When itsiite (Ba2CaSi4B2O14) is calculated with r²SCAN shifted to the HSE06 gap, the refractive index at long wavelengths is 1.62, the electronic permittivity is 2.61, the refractive index at 589 nm is 1.63, the birefringence at long wavelengths is 0.002, the birefringence at 589 nm is 0.002 and the Abbe number is 76.

When barium polonide (#225) is calculated with r²SCAN+rVV10 shifted to the HSE06 gap, the refractive index at long wavelengths is 2.46, the electronic permittivity is 6.06, the refractive index at 589 nm is 2.75, the onset of direct absorption at 1 per μm is 2.54 eV, the theoretical onset above band gap is 0.48 eV and the onset of direct absorption at 10 per μm is 2.73 eV.